{"formula": "MgCd2ZnSb4", "sg": "Pc", "xc": "r2SCAN meta-GGA", "B_0 [GPa]": 46}
{"formula": "CsZnSb", "sg": "P6_3/mmc", "xc": "r²SCAN+rVV10", "density [g cm⁻³]": 4.97, "energy relative to competing phases [meV/atom]": -80, "E_coh per atom [eV atom⁻¹]": 2.26}
{"formula": "LaSbSiO6", "sg": "P2_1/c", "xc": "r2SCAN meta-GGA", "BTE-calculated LTC along the a axis at 300 K using r2SCAN [W m⁻¹ K⁻¹]": 2.87, "BTE-calculated b-direction phonon thermal conductivity κ_ph at 300 K in r2SCAN [W m⁻¹ K⁻¹]": 5.06, "c-axis κ_lat at 300 K from first-principles Boltzmann transport (r²SCAN) [W m⁻¹ K⁻¹]": 2.32, "Λ_50 at 300 K (phonon BTE, r2SCAN) [nm]": 18.8, "κ_L (avg., isotopically pure, 300 K, r2SCAN-BTE) [W m⁻¹ K⁻¹]": 3.49, "r2SCAN BTE 4ph share of heat-carrying phonon scattering at T = 300 K [%]": 4.9}
{"formula": "LiBaYMgCd2Sb4", "sg": "P2_1/m", "xc": "r2SCAN meta-GGA", "magnetization M [μB/atom]": 0.0}
{"formula": "Mg3Hf5N8", "sg": "R-3m", "xc": "r2SCAN meta-GGA", "555 nm reflectivity contrast between light polarizations [points]": 0}
{"formula": "K3OsN3", "sg": "P6_3/m", "xc": "HSE06 hybrid DFT", "computed smallest valence-to-conduction band separation at the same k-point [eV]": 3.89, "computed E_g^SOC [eV]": 3.66}
{"formula": "AgGaSnSiP4", "sg": "I-4", "xc": "r2SCAN meta-GGA", "B_0 [GPa]": 83}
{"formula": "In3SbTe3(511) surface", "sg": "Cm", "xc": "r²SCAN+rVV10", "surface energy per unit area [J m-2]": 0.5}
{"formula": "LiCr(TeO3)2", "sg": "P3", "xc": "r²SCANh", "formation energy per atom [eV atom⁻¹]": -1.6}
{"formula": "Na2Co2PtTe6(0001) surface", "sg": "P-31m", "case": "no spin", "xc": "r2SCAN meta-GGA", "remark": "may be polar", "surface energy per unit area [J m-2]": 0.5}
{"formula": "MgZnAsBr", "sg": "P-3m1", "case": "temperature: 900, bands: hse06, carriers: electrons, doping: 19", "xc": "AMSET without the carriers' screening of phonons (r²SCAN's bands fitted to HSE06's, with spin-orbit coupling)", "n-type carrier mobility at 900 K computed with AMSET [cm²/(V s)]": 11, "AMSET electron mobility along the second-best axis at 900 K [cm²/(V s)]": 16, "relative contribution of polar optical phonons to electron scattering in the pure crystal at 900 K [%]": 90, "intrinsic electron–polar-phonon scattering rate at 900 K [per ps]": 313.7, "μ_e (n = 10¹⁹ cm⁻³, 900 K, AMSET) [cm²/(V s)]": 11, "electrical conductivity at an electron concentration of 10¹⁹ cm⁻³ and 900 K (AMSET) [S/cm]": 17}
{"formula": "Hf2WB6", "sg": "R-3m", "xc": "r2SCAN meta-GGA", "magnetization M [μB/atom]": 0.0}